DFT results

Calculations on a substitutional Al impurity at the B site (Al_B) in hR24-WB3 (space group R-3m, No. 166) (site fraction 1/24) with LAK yield a density of states within about 0.4 eV of the Fermi level of 0.103 states/eV per atom. With HSE03, we obtain for a neutral Sn monovacancy (V_Sn) (site 1 of 5) in AuCu5Sn5Bi (space group P1, No. 1) (24-atom supercell) a density of states within about 0.4 eV of the Fermi level of 0.330 states/eV per atom. With HISS, we obtain for Sr2HfPt4Ge3 (space group C222, No. 21) a density of states within about 0.4 eV of the Fermi level of 0.370 states/eV per atom. Calculations on Y8ZnTe4Se3 (space group R-3m) with HISS yield a density of states within about 0.4 eV of the Fermi level of 0.343 states/eV per atom. With BEEF-vdW, we obtain for a substitutional Ni impurity at the Ir site (Ni_Ir) (site 1 of 2) in W2Ir3Co3 (space group Amm2, No. 38) (site fraction 1/12) a density of states within about 0.4 eV of the Fermi level of 0.728 states/eV per atom, a spin polarisation near the Fermi level of -3.36 %, a net spin moment of the cell of 7.221 μB and a largest spin moment on one atom of 0.935 μB. Calculations on a neutral Ti vacancy (site 2 of 2) in HfTi4C5 (space group C2/m) (30-atom cell) with rev-vdW-DF2 yield a density of states within about 0.4 eV of the Fermi level of 0.277 states/eV per atom. With r2SCAN+SOC, we obtain for neutral antisite Au on the Y sublattice (Au_Y) (next to 4 Al and 3 Au) in Y4Au3Al (space group Pmm2, No. 25) (32-atom supercell) a density of states within about 0.4 eV of the Fermi level of 0.686 states/eV per atom. With rMS-RPBEl, we obtain for a neutral Mg vacancy (next to 10 Mg and 2 Mn) in Mg14MnGa (space group P-6m2) (48-atom cell) a density of states within about 0.4 eV of the Fermi level of 0.416 states/eV per atom, a spin polarisation near the Fermi level of -19.67 % and a largest spin moment on one atom of 4.097 μB. With PBEsol, we obtain for Cu3Ag3Sn2Sb2 (space group Pm, No. 6) (remark: doubtful) a density of states within about 0.4 eV of the Fermi level of 0.387 states/eV per atom. Calculations on TaNbN2 (space group P-3m1) with rMS-RPBEl yield a density of states within about 0.4 eV of the Fermi level of 0.276 states/eV per atom. With PBEsol, we obtain for Pb4SeS2 (space group C2/m, No. 12) a density of states within about 0.4 eV of the Fermi level of 0.342 states/eV per atom and an energy of mixing from Pb4S3 and Pb4Se3 in the R-3m structure of 1.218 meV/atom. Calculations on a neutral Rh monovacancy (V_Rh) (next to 12 Rh) in WRh7 (space group Fm-3m, No. 225) (32-atom supercell) with r2SCAN yield a density of states within about 0.4 eV of the Fermi level of 1.045 states/eV per atom. With N12, we obtain for a substitutional Mn impurity at the Zn site (Mn_Zn) in Cu6ZnO8 (space group Fm-3m, No. 225) (site fraction 1/4) a density of states within about 0.4 eV of the Fermi level of 0.453 states/eV per atom, a spin polarisation near the Fermi level of 2.07 % and a largest spin moment on one atom of 3.396 μB. Calculations on a neutral Nb monovacancy (V_Nb) (next to 4 Mn and 10 Nb) in Nb5Mn (space group P4/mmm, No. 123) (24-atom supercell) with BEEF-vdW yield a density of states within about 0.4 eV of the Fermi level of 1.154 states/eV per atom. Calculations on a neutral Zn monovacancy (V_Zn) (site 1 of 4) in AgZn7Ga4 (space group P-3m1, No. 164) (48-atom supercell) with PBEsol yield a density of states within about 0.4 eV of the Fermi level of 0.320 states/eV per atom. Calculations on ScPd14Au (space group P4/mmm, No. 123) with AM05 yield a density of states within about 0.4 eV of the Fermi level of 1.379 states/eV per atom. With MGGAC, we obtain for a neutral Sn monovacancy (V_Sn) (4-fold site) in LaPdAgSn2 (space group P4/nmm, No. 129) (30-atom supercell) a density of states within about 0.4 eV of the Fermi level of 0.452 states/eV per atom. With BEEF-vdW, we obtain for P substituting for N (site 3 of 4) in V2W3CN4 (space group Amm2) (1 in 20) a density of states within about 0.4 eV of the Fermi level of 0.393 states/eV per atom. Calculations on LaCeCuO4 (space group Cmcm, No. 63) with r2SCAN (remark: doubtful) yield a density of states within about 0.4 eV of the Fermi level of 0.381 states/eV per atom. With LDA, we obtain for a neutral W monovacancy (V_W) (site 1 of 2) in W2Ru3Co3 (space group P-6m2, No. 187) (24-atom supercell) a density of states within about 0.4 eV of the Fermi level of 1.265 states/eV per atom, a net spin moment of the cell of 0.012 μB and a largest spin moment on one atom of 0.002 μB. Calculations on a substitutional Cd impurity at the Au site (Cd_Au) (site 3 of 4) in Pd3Au8 (space group C2/m, No. 12) (site fraction 1/24) with HSE06 yield a density of states within about 0.4 eV of the Fermi level of 0.234 states/eV per atom. With HSE06, we obtain for ε-TaN (space group P-62m, No. 189) a density of states within about 0.4 eV of the Fermi level of 0.085 states/eV per atom. Calculations on PdNb2S6 (space group C2/m, No. 12) with rev-vdW-DF2 yield a density of states within about 0.4 eV of the Fermi level of 0.167 states/eV per atom. With PBEsol, we obtain for BaCuSn (space group P4/nmm) a density of states within about 0.4 eV of the Fermi level of 0.634 states/eV per atom. Calculations on a substitutional Ru impurity at the Ti site (Ru_Ti) in perovskite YTiO3 (site fraction 1/8) with PBEsol yield a density of states within about 0.4 eV of the Fermi level of 0.376 states/eV per atom, a spin polarisation near the Fermi level of 58.75 %, a net spin moment of the cell of 5.974 μB and a largest spin moment on one atom of 0.623 μB. Calculations on BaCu2In (space group R-3m, No. 166) with HISS yield a density of states within about 0.4 eV of the Fermi level of 0.414 states/eV per atom. Calculations on a substitutional Zn impurity at the Cu site (Zn_Cu) (4-fold site) in SrCu7O12 (space group Im-3, No. 204) (site fraction 1/14) with PBEsol yield a density of states within about 0.4 eV of the Fermi level of 0.568 states/eV per atom. With WC, we obtain for a substitutional Sb impurity at the As site (Sb_As) in Sc4GeAsTe2 (space group P2/m, No. 10) (site fraction 1/4) a density of states within about 0.4 eV of the Fermi level of 0.365 states/eV per atom. Calculations on a substitutional P impurity at the Se site (P_Se) (next to 3 Pd) in a sheet of PdSnSe3 (site fraction 1/12) with r2SCAN+D3(BJ) (remark: doubtful: the average over energy may be far from the value at the Fermi level itself, and can even change the other way) yield a density of states within about 0.4 eV of the Fermi level of 0.336 states/eV per atom. With HSE06, we obtain for Hf3Cu2Al7 (space group R-3m, No. 166) a density of states within about 0.4 eV of the Fermi level of 0.284 states/eV per atom. Calculations on neutral antisite Ta on the Nb sublattice (Ta_Nb) (6-fold site) in Ta2Nb3C4 (space group C2/m, No. 12) (27-atom supercell) with PBEsol yield a density of states within about 0.4 eV of the Fermi level of 0.325 states/eV per atom. With r2SCAN, we obtain for Co3PdNi4 (space group Pm, No. 6) a density of states within about 0.4 eV of the Fermi level of 0.972 states/eV per atom, a spin polarisation near the Fermi level of -71.07 % and a largest spin moment on one atom of 2.011 μB.